DFT results

Calculations on Li4HF3 (Pm-3m) (+2.25% shear strain between [110] and [001]) with HSE06 yield a calculated VBM–CBM gap of 8.60 eV. With HSE06, we obtain for BaSr2Mg6N6 (P-31m, #162) a calculated VBM–CBM gap of 2.64 eV.